Computed values

## rock-salt barium sulfide (Fm3̄m), As at the S position (As_S), 1 in 16
DFT-PBE results
calculated widest gap near the Fermi level: 1.494 eV
calculated gap between filled and empty levels: 0.000 eV
lab value: undoped BaS (Fm-3m): band gap 4.0 eV